DFT results

When interstitial hydrogen close to the interface of nitridated SiO$_{2}$ on the polar faces of 4H-SiC (1.5 Å into the amorphous SiO2 from interface 1, the Si face, (0001), of 4H-SiC against nitrided SiO2, bonded to 1 C at charge +2, bonded to 1 C at charge -1) is calculated with DFT-r2SCAN (remark: one site in one model; includes a wider rearrangement of the stack; not converged with the cell's size; the same calculation in HSE06 missed its lab check), the U_eff (q = +1) is 1.83 eV and the U_eff (q = 0) is 1.30 eV.

When V_O near the GeO$_{2}$/Ge(001) interface (depth 0.8 Å in Ge (interface 2), site coordinated by 2 Ge) is calculated with DFT-HSE06 (remark: one site in one model; not converged with the cell's size; this method missed its lab check), the U_eff (q = -1) is 0.11 eV.

When an O-O dimer formed by self-trapped holes (peroxide, defect charge +2) in an amorphous oxide with cation ratio In:Ga:Zn = 1:3:2 (within a few Å of a VBM O site, initial bond lengths: O–Ga 1.91 Å, O–Zn 1.94 Å, O–In 2.02 Å) is calculated with HISS (remark: a learned potential made the glass; not checked against measurements, and a related check on crystals missed; a single hole may be bound too weakly; one site in one model), the effective correlation energy U_eff is -0.76 eV.

When O_i defect in amorphous In-Ga-Zn oxide, cation ratio In:Ga:Zn = 4:1:1 (site with a peroxide configuration at q = 0, O–Zn = 2.01 Å and O–In = 2.21, 2.65 Å on one O, O–In = 2.20, 2.26 Å on the other) is calculated with DFT-r2SCAN (remark: a learned potential made the glass; not checked against measurements, and a related check on crystals missed; a single hole may be bound too weakly; one site in one model; includes a lasting rearrangement of the glass), the effective correlation energy U_eff is -0.55 eV.

When interstitial H near the interfaces of HfO$_{2}$ over SiO$_{2}$ on Si(110) (0.1 Å into the amorphous SiO2 from interface 3, the second interface of SiO2 with HfO2, bonded to 1 O at charge +1, bonded to 2 Hf at charge -1) is calculated with DFT-r2SCAN (remark: one site in one model; the same calculation in HSE06 missed its lab check), the U_eff (q = 0) is -2.50 eV.

We ran DFT-r2SCAN on an N vacancy near the interface of Si3N4 on Si(001) (4.3 Å into the amorphous Si3N4 from interface 2, at a site bonded to 3 Si) (remark: one site in one model; the same calculation in HSE06 missed its lab check) and found that its U_eff (q = 0) is 0.90 eV.

When O_i defect in amorphous In-Ga-Zn oxide, cation ratio In:Ga:Zn = 1:3:6 (peroxide-type site, coordination in charge state 0: O_a (Ga 1.88 Å, Zn 2.04 Å), O_b (Ga 1.99 Å, Zn 2.00 Å)) is calculated with DFT-HSE06 (remark: a learned potential made the glass; not checked against measurements, and a related check on crystals missed; a single hole may be bound too weakly; one site in one model; a lower form of another sort isn't counted), the effective correlation energy U_eff is -1.26 eV.

When oxygen vacancy near the a-SiO$_{2}$/a-InGaZnO$_{4}$ interface (d = 0.7 Å from interface 2 into a-InGaZnO$_{4}$, first shell 1 In / 1 Si / 1 Zn) is calculated with HISS (remark: one site in one model; a lower structure may be missing; the same calculation in HSE06 missed its lab check), the U_eff (q = +1) is -0.50 eV.

We ran DFT-HSE06 on one N atom replacing one O atom in a-InGaZnO$_{4}$ at a reduced density of 5.24 g/cm³ (O site, d(Zn–O) = 1.86, 1.89 Å and d(In–O) = 2.05 Å in the defect-free cell) (remark: a learned potential made the glass; not checked against measurements, and a related check on crystals missed; a single hole may be bound too weakly; one site in one model) and found that its effective correlation energy U_eff is 0.75 eV.

When oxygen vacancy near the a-Al$_{2}$O$_{3}$/a-InGa$_{3}$Zn$_{2}$O$_{8}$ interface (interface 2, depth 1.9 Å into a-Al$_{2}$O$_{3}$, 2 aluminum neighbors) is calculated with DFT-r2SCAN (remark: one site in one model; not converged with the cell's size; a lower structure may be missing; the same calculation in HSE06 missed its lab check), the U_eff (q = +1) is -1.08 eV.

When a Si dangling bond (backed by two Si and one Ge, a centre of the Pb family) near the interface of SiO$_{2}$ on pseudomorphic Si$_{0.75}$Ge$_{0.25}$(001) with the in-plane lattice constant of Si (within Si$_{0.75}$Ge$_{0.25}$, 0.9 Å from interface no. 1) is calculated with TASK (remark: one site in one model; the same calculation in HSE06 failed its lab check on Si and SiC), the U_eff (q = 0) is 0.80 eV.

When STHs (O-O peroxide defect, q = +2) in a-In-Zn-O (In/Zn = 5/1) (on atoms within a few Å of an O site at the top of the valence band, originally bonded to Zn at 1.97 Å, Zn at 1.99 Å, In at 2.11 Å, In at 2.28 Å) is calculated with HISS (remark: a learned potential made the glass; not checked against measurements, and a related check on crystals missed; a single hole may be bound too weakly; one site in one model), the effective correlation energy U_eff is -0.99 eV.

When substitutional N on the O site in amorphous In-Ga-O (In:Ga = 1:1) (oxygen site, original nearest neighbors: Ga 1.83 Å, In 2.11 Å, In 2.16 Å) is calculated with DFT-r2SCAN (remark: a learned potential made the glass; not checked against measurements, and a related check on crystals missed; a single hole may be bound too weakly; one site in one model), the effective correlation energy U_eff is 0.35 eV.

We ran HISS on V_O near the HfO$_{2}$/Si(001) interface (6.6 Å deep in a-HfO$_{2}$ on the lower Si(001) face, interface 2, 3 Hf neighbours) (remark: one site in one model; a lower structure may be missing; the same calculation in HSE06 missed its lab check) and found that its U_eff (q = +1) is -0.23 eV.

We ran HSE06 (relaxed in HSE06) on substitutional N on the O site in amorphous In-Ga-O (In:Ga = 3:1) (4-fold O site, pre-defect distances 1.89/1.98 Å to Ga and 2.15/2.45 Å to In) (remark: a learned potential made the glass; not checked against measurements, and a related check on crystals missed; one site in one model) and found that its effective correlation energy U_eff is -0.81 eV.

We ran TASK on a Si dangling bond (backed by three Si) near the interface of Al2O3 on Si(001) (0.6 Å into the Si from interface 2, the lower (001) face of Si against Al2O3) (remark: one site in one model; the same calculation in HSE06 failed its lab check) and found that its U_eff (q = 0) is 0.79 eV.